Crystal & Space group & Functional & Remark & ΔH$_{mix}$ relative to Cs$_2$Na$_2$OAt$_2$ (I4/mmm) and Cs$_2$K$_2$OAt$_2$ (I4/mmm) [meV/atom] \\
\hline
Cs$_2$KNaOAt$_2$ & Immm, #71 & r2SCAN & doubtful: the cell and its end members may not have kept one structure & -2.319 \\